{"compound": "Σ43 (335)[1-10] symmetric tilt grain boundary in rock-salt TiN", "method": "DFT-PBEsol", "remark": "not checked against measurements", "W_sep (work of separation) [J/m^2]": 3.94}
{"compound": "bcc W(110)/S/bcc W(110) junction with 7 S atoms per nm²", "system": "listed from the bottom up, close-packed rows parallel", "method": "DFT-r2SCAN", "remark": "this method missed its lab check; an idealized interface; the parted faces rebuild", "work of separation W_sep at the weakest plane [J/m^2]": 3.23}
{"compound": "bcc Mo(110) / 7.2 C atoms per nm² / hcp Ru(0001) junction", "system": "listed from the bottom up, matched at 14:15 surface cells, strained by up to 1.4%, each crystal's close-packed rows turned from the last one's by 11°", "method": "DFT-r2SCAN", "remark": "this method missed its lab check; an idealized interface; the parted faces rebuild; a lower structure may exist", "work of separation W_sep at the weakest plane [J/m^2]": 4.53}
{"compound": "rock-salt ZrN Σ3 (110)/(114)[1-10] asymmetric tilt grain boundary", "method": "DFT-r2SCAN", "remark": "not checked against measurements; the cut leaves faces that lie above the crystal's plain ones", "W_sep (work of separation) [J/m^2]": 4.05}
{"compound": "Σ3 (111)[1-10] symmetric tilt grain boundary in rock-salt MgO", "method": "DFT-r2SCAN", "remark": "not checked against measurements", "W_sep (work of separation) [J/m^2]": 4.37}
{"compound": "Σ5 (001) twist grain boundary in fcc Al", "method": "RPBE", "remark": "not checked against measurements", "W_sep (work of separation) [J/m^2]": 1.36}
{"compound": "O-decorated bcc Mo(110)/fcc Cu(111) interface (2.6 O atoms per nm²)", "system": "listed from the bottom up, matched at 11:14 surface cells, strained by up to 1.7%, each crystal's close-packed rows turned from the last one's by 4°", "method": "DFT-PBEsol", "remark": "the same calculation in r2SCAN missed its lab check; an idealized interface; the parted faces rebuild", "work of separation W_sep at the weakest plane [J/m^2]": 3.03}
{"compound": "bcc iron Σ17(530)[001] symmetrical tilt grain boundary", "method": "DFT-PBEsol", "remark": "not checked against measurements", "W_sep (work of separation) [J/m^2]": 4.34}
{"compound": "Σ3 (112)[1-10] symmetric tilt grain boundary in rock-salt TaC", "method": "DFT-PBEsol", "remark": "not checked against measurements", "W_sep (work of separation) [J/m^2]": 5.02}
{"compound": "Σ35 (513)[11-2] symmetric tilt grain boundary in fcc Rh", "method": "RPBE", "remark": "not checked against measurements", "W_sep (work of separation) [J/m^2]": 3.26}
{"compound": "the Σ5 (001) twist grain boundary in diamond-cubic Si", "method": "DFT-HSE06", "remark": "not checked against measurements", "W_sep (work of separation) [J/m^2]": 2.65}
{"compound": "Σ37 (750)[001] symmetric tilt grain boundary in bcc Mo", "method": "RPBE", "remark": "not checked against measurements", "W_sep (work of separation) [J/m^2]": 4.10}
{"compound": "twin boundary on the (-401) plane of β-Ga2O3", "method": "DFT-HSE06", "remark": "not checked against measurements", "W_sep (work of separation) [J/m^2]": 0.89}
{"compound": "NiSi(010)/C/NiSi(010) sandwich (MnP-type NiSi, 7 C atoms per nm²)", "system": "listed from the bottom up, close-packed rows parallel", "method": "DFT-r2SCAN", "remark": "this method missed its lab check; an idealized interface; a lower structure may exist", "work of separation W_sep at the weakest plane [J/m^2]": 2.44}
{"compound": "Σ5 (430)/(100)[001] asymmetric tilt grain boundary in fluorite CoSi2", "method": "DFT-r2SCAN", "remark": "not checked against measurements; may include another fault beside the boundary; a lower structure may exist", "W_sep (work of separation) [J/m^2]": 3.20}
{"compound": "(111)-oriented NiSi2–F–NiSi2 sandwich with Si-terminated CaF2-structure leads and 8 interlayer atoms per nm²", "system": "listed from the bottom up, close-packed rows parallel, the two leads twinned", "method": "RPBE", "remark": "the same calculation in r2SCAN missed its lab check; an idealized interface; a small or negative work is unsure; a lower structure may exist", "work of separation W_sep at the weakest plane [J/m^2]": 0.03}